compound & symmetry & system & method & result \\
\hline
tetragonal SnAlLiSe4 & #82 & - & HSEsol & theoretical direct band gap 2.90 eV; theoretical fundamental gap including spin–orbit effects 2.74 eV; ρ_calc 4.30 g/cc; decomposition energy ΔE_d (compound minus competing phases) 21 meV atom⁻¹ \\
monoclinic MoZrO4 & #14 & - & r2SCAN & cell volume per atom 11.9 A^3/atom \\
orthorhombic Ti3SiO6 & #19 & - & r²SCAN+U & net magnetic moment μ 0.00 μB/atom \\
cubic Fe8Ti3Hf2Sb3 & #221 & - & r2SCAN & ρ_calc 9.45 g/cc; decomposition energy ΔE_d (compound minus competing phases) 192 meV atom⁻¹; cohesive energy E_c 4.60 eV/atom; total density of states (TDOS) at E_F 0.47 per eV per atom \\
trigonal MgGeBi2 & #164 & - & r²SCAN+rVV10 & ρ_calc 6.57 g/cc; decomposition energy ΔE_d (compound minus competing phases) 275 meV atom⁻¹; cohesive energy E_c 2.60 eV/atom; total density of states (TDOS) at E_F 0.30 per eV per atom \\
rhombohedral VAlFe2O6 & #146 & - & r²SCAN+U & ρ_calc 4.88 g/cc; decomposition energy ΔE_d (compound minus competing phases) 25 meV atom⁻¹ \\
tetragonal AlFeAc2O6 & #127 & - & r²SCAN+U & B_0 188 GPa \\
tetragonal Cr5Ge & #123 & - & r2SCAN & ρ_calc 7.01 g/cc; decomposition energy ΔE_d (compound minus competing phases) 88 meV atom⁻¹; cohesive energy E_c 3.47 eV/atom; total density of states (TDOS) at E_F 0.55 per eV per atom \\
monoclinic PdCoCrSrP3 & #7 & - & r2SCAN & cell volume per atom 17.0 A^3/atom \\
hexagonal W3Ti10N15 & #193 & non-spin-polarized & r2SCAN & theoretical band-gap energy 0.00 eV \\
In2NbO5 & Cc & - & r2SCAN & E_form -2.22 eV/atom \\
orthorhombic TiFe2Si & #63 & - & r2SCAN & shear modulus 162 GPa; tensile modulus 398 GPa \\